First-principles data

Sc9Hf6As2N10 in Cm, close pair by DFT-r2SCAN (remark: doubtful) → pair association energy (negative favors association) -1.426 eV
Al4 B7 Ga1 P12 in P3m1, No. 156, mid pair by optB86b-vdW (remark: doubtful: it includes the strain energy of another functional's geometry) → pair association energy (negative favors association) -0.515 eV
Cd5 Mg1 S9 Se3 Zn6 in Cm, No. 8, pair in the close arrangement by SCAN+rVV10 (remark: doubtful: it includes the strain energy of another functional's geometry) → pair association energy (negative favors association) 0.028 eV
Al4 C5 Cl1 Ta2 Ti8 in Pm, No. 6, pair in the close arrangement by DFT-HSE06 (remark: doubtful: it includes the strain energy of another functional's geometry) → pair association energy (negative favors association) 0.132 eV
Fe1 In4 N4 Ti7 in C2/m, No. 12, pair in the close arrangement by PET-OMat-S (machine-learned potential) → pair association energy (negative favors association) 0.086 eV
Al11 As4 Mg1 N8 in Cm, No. 8, pair in the close arrangement by HSE12s (remark: doubtful: it includes the strain energy of another functional's geometry) → pair association energy (negative favors association) 1.063 eV
Cu4 Mg2 S2 Sb1 Si2 Te5 in P1, No. 1, widely separated impurity pair by DFT-r2SCAN → pair association energy (negative favors association) -0.044 eV
B15 Ga3 O2 P16 in Cm, No. 8, pair in the close arrangement by BEEF-vdW (remark: doubtful: it includes the strain energy of another functional's geometry) → pair association energy (negative favors association) -2.380 eV